crystal & space group & case & functional & energy of the pair relative to the two isolated defects [eV] \\
\hline
orthorhombic Co7ReFe8 & Cmmm, #65 & middle impurity pair & MACE-MPA-0 (machine-learned potential) & -0.163 \\